Simulation summary

1. beta-Si3N4 (0001) (clean surface), N atom (in C2H6N; bonded to 2 C, and to Si of the surface) of reacted Ti(NMe2)4 (split into C6H18N3Ti (on N and Si) and C2H6N (on Si)), adsorbate coverage of 0.67 per nm²: HSE06 ΔSCF on r2SCAN+rVV10 geometries (remark: not checked against measurements; the surface is metastable, as it has a lower form; other products may be lower) N 1s binding energy shift relative to N bonded to 2 C and Ti in gas-phase TDMAT 0.94 eV
2. adsorbate-free Ta (110) facet, N atom (bonded to 2 C, and to 2 Ta of the surface) of intact adsorbed pyridine, adsorbate coverage of 0.81 per nm²: RPBE ΔSCF on r2SCAN+rVV10 geometries (remark: not checked against measurements) core-level N 1s binding-energy shift (relative to N bonded to 2 C in gaseous pyridine, after adding the adsorbate-free surface's work function) -1.17 eV